| compound | system | method | remark | bond distance R(C–H) [Å] | C-C bond distance [Å] |
|---|---|---|---|---|---|
| hydroxylated (-111) face of monoclinic-phase HfO$_{2}$ bearing 2.3 terminal and 2.3 bridging OH groups per square nanometer | C atom (in C10H24MoN3; bonded to 3 H and C; 3.7 Å above the adsorbate-free surface's top heavy atom; one of 3 alike) of the adsorbed product of the step O-H* + Mo(NtBu)2(NMe2)2 → O-Mo(NtBu)2(NMe2)* + HNMe2, adsorbed at an areal density of 0.76/nm² | r²SCAN+rVV10 | the product may have lower forms | 1.09 | 1.53 |